Compound & Symmetry & expt. & Method & Result \\
\hline
Sc3As2S & Immm & - & r2SCAN+rVV10 & ρ 4.52 g/cm^3; decomposition energy ΔEd (compound minus competing phases) -5 meV per atom; cohesive energy (E_coh) 5.46 eV/atom; density of states at the Fermi level 0.28 per eV per atom \\
Pd5Pt5Cu2 & C2/m & - & r²SCAN & ρ 15.55 g/cm^3; decomposition energy ΔEd (compound minus competing phases) 16 meV per atom; cohesive energy (E_coh) 4.80 eV/atom; density of states at the Fermi level 1.21 per eV per atom \\
RuZn6 & Pm-3 & - & r²SCAN & ρ 7.53 g/cm^3; decomposition energy ΔEd (compound minus competing phases) 268 meV per atom; cohesive energy (E_coh) 2.04 eV/atom; density of states at the Fermi level 0.45 per eV per atom \\
barium tetragermanate-type BaSi4O9 & P321 & - & r²SCAN & ρ 3.98 g/cm^3; decomposition energy ΔEd (compound minus competing phases) 30 meV per atom; cohesive energy (E_coh) 6.39 eV/atom \\
Cd3MnTe4 & I-42m & - & r²SCAN & ρ 5.46 g/cm^3; decomposition energy ΔEd (compound minus competing phases) 8 meV per atom; cohesive energy (E_coh) 2.51 eV/atom \\
rhombohedral YOF & R-3m & density = 5.23 g/cm³ (rhombohedral, powder, X-ray density, X-ray diffraction) & r²SCAN & ρ 5.23 g/cm^3; decomposition energy ΔEd (compound minus competing phases) -27 meV per atom; cohesive energy (E_coh) 6.81 eV/atom \\
PtSn4 & Ccce & - & r2SCAN+rVV10 & ρ 9.45 g/cm^3; decomposition energy ΔEd (compound minus competing phases) 14 meV per atom; cohesive energy (E_coh) 4.26 eV/atom; density of states at the Fermi level 0.27 per eV per atom \\
K2Ni3F8 & C2/m & - & r2SCAN+U & ρ 3.50 g/cm^3; decomposition energy ΔEd (compound minus competing phases) 59 meV per atom \\